Simulation summary

According to r²SCAN+D3(BJ), a neutral O vacancy (next to 2 Ru) in Ba4TaRu3O12 (R-3m) (40-atom cell, from the pure elements) (remark: doubtful: it includes the strain energy of another functional's geometry) has a formation enthalpy of 3.7 eV.